formula; space group; system; theory; remark; ΔEf [eV]
Ru2IrNiAl4; R-3m; neutral Ir-on-Al antisite (8-fold site), 32-atom cell, from the pure elements; PET-OMat-S (machine-learned potential); -; 2.52
LiCaUF₈; I4̄; neutral H interstitial (Hᵢ), 33-atom cell, from the pure elements; GGA-PBEsol; -; -0.39
Sr₅Al₅Sn; P6̄m2; neutral Al vacancy (V_Al) (6-fold site), 44-atom cell, from the pure elements; HSE; doubtful: it includes the strain energy of another functional's geometry; 1.57
Ti₃Rh₄Au; R3̄m; neutral Au-on-Rh antisite defect (Au_Rh) (11-fold site), 32-atom cell, from the pure elements; PET-OMAD-S (machine-learned potential); -; 1.09
Mg3ZnSn2O8; Imm2; neutral O vacancy (next to 3 Mg and 1 Sn), 28-atom cell, from the pure elements; GGA-PBEsol; -; 4.70
cubic quadruple perovskite Mn₇CdO₁₂; -; neutral Cd-on-Mn antisite defect (Cd_Mn) (6-fold site), 40-atom cell, from the pure elements; HSE; doubtful: it includes the strain energy of another functional's geometry; 1.91
Mg3Y3RhPd2; P31m; neutral Mg interstitial, 27-atom cell, from the pure elements; r2SCAN+rVV10; -; 2.76
Y₄ScSe₇; Cm; neutral Se vacancy (V_Se) (site 4 of 7), 36-atom cell, from the pure elements; HSE; doubtful: it includes the strain energy of another functional's geometry; 4.45
Y₂Au₂Si₃; P2₁/m; neutral Si vacancy (V_Si) (3-fold site), 28-atom cell, from the pure elements; GGA-PBEsol; -; 1.37
Ba2GeBi5; I4mm; neutral Bi vacancy (12-fold site), 32-atom cell, from the pure elements; HSE; doubtful: it includes the strain energy of another functional's geometry; 0.14
CaY2Ag6; P6/mmm; neutral Y vacancy, 27-atom cell, from the pure elements; OFR2; doubtful: it includes the strain energy of another functional's geometry; 2.51
Co₅Se₈; I4̄m2; neutral Co vacancy (V_Co) (6-fold site), 26-atom cell, Se-rich; GGA-PBEsol; -; 0.89
La6SnGe; P4/mmm; neutral La vacancy (next to 8 La and 4 Sn), 32-atom cell, from the pure elements; optB88-vdW; doubtful: it includes the strain energy of another functional's geometry; 1.52
Mg3Zn8Al; Cm; neutral Al-on-Zn antisite (site 2 of 4), 36-atom cell, from the pure elements; OFR2; doubtful: it includes the strain energy of another functional's geometry; 0.24
Au₄GeBi₂; P2₁/m; neutral Au-on-Bi antisite defect (Au_Bi) (next to 6 Au and 1 Ge), 28-atom cell, from the pure elements; HSE; doubtful: it includes the strain energy of another functional's geometry; 0.36
Mg₃IrZn₈; P3m1; neutral Zn vacancy (V_Zn) (site 3 of 4), 36-atom cell, from the pure elements; HSE; doubtful: it includes the strain energy of another functional's geometry; 0.09
TiAgCu₄; F4̄3m; neutral Ti vacancy (V_Ti), 24-atom cell, from the pure elements; optB86b-vdW; doubtful: it includes the strain energy of another functional's geometry; 2.02
TiPtCuAl; F-43m; neutral Ti-on-Pt antisite, 32-atom cell, from the pure elements; PET-OMat-S (machine-learned potential); -; 2.72
Pt5Se8Te2; P-3m1; neutral Se-on-Pt antisite (site 2 of 3), 45-atom cell, from the pure elements; r2SCAN+rVV10; doubtful: it includes the strain energy of another functional's geometry; 1.86
CdHg₃S₂Te₂; R3m; neutral Cd vacancy (V_Cd), 32-atom cell, from the pure elements; SG4; doubtful; 1.47
V₆CrGe; Pm3̄; neutral H interstitial (Hᵢ), 32-atom cell, from the pure elements; MACE-MPA-0 (machine-learned potential); -; -0.33
HfWMo₂Si₈; Cmmm; neutral Mo vacancy (V_Mo), 24-atom cell, from the pure elements; SOGGA; doubtful: it includes the strain energy of another functional's geometry; 4.55
Y₉In₃O₂; P3̄m1; neutral Y vacancy (V_Y) (14-fold site), 28-atom cell, from the pure elements; r²SCAN; -; 0.98
MgScIr₄Ga₂; P4/mmm; neutral Ir-on-Ga antisite defect (Ir_Ga) (site 1 of 2), 32-atom cell, from the pure elements; GGA-PBEsol; -; 3.01
Ba₂CaPt₇Al₂; R3̄m; neutral Pt-on-Al antisite defect (Pt_Al), 48-atom cell, from the pure elements; TM; doubtful: it includes the strain energy of another functional's geometry; 1.89
Cs₂MgI₄; I4/mmm; neutral Mg vacancy (V_Mg), 35-atom cell, from the pure elements; HSE; doubtful: it includes the strain energy of another functional's geometry; 5.46
FrRb₃Se₂; P4̄m2; neutral Rb vacancy (V_Rb) (site 3 of 3), 24-atom cell, from the pure elements; MS-B86bl; doubtful: it includes the strain energy of another functional's geometry; 2.34
Fe3Ni; R-3m; neutral Ni vacancy, 32-atom cell, Ni-rich; r²SCAN; -; 2.11
Co₄ZnSi₃; R3; neutral Si vacancy (V_Si), 32-atom cell, from the pure elements; GGA-PBEsol; -; 3.55
BaPt4Pd8; C2/m; neutral Ar interstitial, 26-atom cell, from the pure elements; GGA-PBEsol; -; 4.17
La₂HfO₅; Cmcm; neutral H interstitial (Hᵢ), 48-atom cell, from the pure elements; r2SCAN+D3(BJ); -; 1.50
V₁₃Cr₃; Amm2; neutral H interstitial (Hᵢ), 32-atom cell, Cr-rich; r²SCAN; -; -0.46